Q: What does r2SCAN give for Mn at the Σ13 (31-40)[0001] symmetric tilt grain boundary in hcp Ru (substituting for Ru 0.7 Å from the boundary plane, one solute atom per 0.83 nm²) (remark: this method missed its lab check)?
A: The E_seg relative to a substitutional site in bulk Ru (negative if bound) is -0.30 eV.